Computed values

Formula  Symmetry  System  Functional  Remark  net magnetic moment μ [μ_B/atom]  experiment
Rb2CaCoF6  P4/mmm  -  PBE+U  -  0.00  -
IrFe$_{3}$  Cmmm  under an applied pressure of 4 GPa  vdW-DF-cx  -  2.12  -
Pb$_{2}$TiVS$_{6}$  Pmm2  -  GGA-PBE  -  0.10  -
CoFe  Pm-3m  +2% uniaxial strain along [111], other dimensions held  WC  -  2.23  unstrained CoFe (CuZn type, Pm-3m): saturation moment per atom 2.35 μB (0 K, ordered state)
PbRu$_{2}$SnO$_{6}$  P4/mmm  -  HSEsol  doubtful  0.40  -
HfVO$_{4}$  Pmc2$_{1}$  uniaxial strain ε = +1% along [001]  GGA-PBEsol  -  0.16  -
Sr$_{3}$Fe$_{2}$O$_{5}$Br$_{2}$  I4/mmm  uniaxial strain ε = +1.5% along [001]  PBE+D3(BJ)  -  0.65  -
SnVGe$_{2}$  P-4m2  -  HSE  -  0.25  -
Ba$_{2}$Mn$_{2}$OSe$_{2}$F$_{2}$  I4/mmm  ferromagnetic (101) sheets with alternating magnetization  r²SCAN  -  0.00  -
Bi$_{2}$RuFeO$_{6}$  R3  -  r²SCAN  -  0.49  -
Mn$_{2}$AlSb  P2$_{1}$  uniaxially strained by +2% along [001], zero transverse strain  GGA-PBEsol  -  1.09  -
Ca$_{3}$Ru$_{2}$NiO$_{9}$  Cmcm  -  r²SCAN  -  0.00  -